Calculated properties

solid NiCl2 in R-3m, etch reaction NiCl2(s) + HBr(g) → NiClBr(g) + HCl(g); HSE06-D3(BJ)//r²SCAN+rVV10 (remark: only r2SCAN+rVV10 has a lab check's verdict); net reaction energy per atom removed: 2.41 eV
solid ZrF4 in C2/c, etch reaction ZrF4(s) + 2 Hacac(g) → ZrF2(acac)2(g) + 2 HF(g); HSE06-D3(BJ)//r²SCAN+rVV10 (remark: only r2SCAN+rVV10 has a lab check's verdict); net reaction energy per atom removed: 1.86 eV
CuCl2(001), reaction Cu* + 2 Cl* + NH3(g) → Cu vacancy + CuCl2(NH3)(g) at a top Cu atom (originally bonded to 4 Cl), 1.67 nm² cell; rev-vdW-DF2//r²SCAN+rVV10 (remark: not checked against measurements; a lower magnetic state may exist; its electronic state is in doubt); net reaction energy per atom removed: 1.73 eV
ScF3(100) at its fivefold site, reaction Sc* + 3 F* + C2H6(g) → Sc vacancy + ScF2(C2H5)(g) + HF(g) at a top Sc atom (originally bonded to 5 F), 1.62 nm² cell; rev-vdW-DF2//r²SCAN+rVV10 (remark: r2SCAN+rVV10 missed its lab check on which materials etch; the vacancy's form may be peculiar to r2SCAN+rVV10); net reaction energy per atom removed: 7.57 eV